Simulation summary

Q: What does r2SCAN+rVV10 give for a surface Mo atom (bonded to 10 Mo, and to O and 2 N of the adsorbate; level with the adsorbate-free surface's top heavy atom) beside intact adsorbed N2O on bare Mo(110) surface (adsorption density 0.89 nm⁻²) (remark: at best metastable, as a reacted form is lower)?
A: The shortest Mo–Mo bond length is 2.63 Å, the max. Mo-Mo bond distance is 3.42 Å, the Mo–O bond length to the adsorbate is 2.02 Å, the shortest surface–adsorbate Mo–N distance is 2.12 Å and the maximum Mo–N bond distance to the adsorbate is 2.26 Å.